Simulation summary

At the CAM-B3LYP level, Li5VO5 [C2/m, monoclinic] (at the lattice parameters of Li5NbO5) shows a calculated electronic band gap of 5.89 eV. At the HISS level, Al7P5Sb2 [R3m] shows a calculated electronic band gap of 0.97 eV. According to GFN1-xTB (tight binding), SnCGeSi5 [Pmm2, orthorhombic] (+4.5% [001]/[010] shear strain) has a calculated electronic band gap of 0.00 eV. According to PBEsol, KNbS3 [Amm2, orthorhombic] has a calculated electronic band gap of 0.00 eV.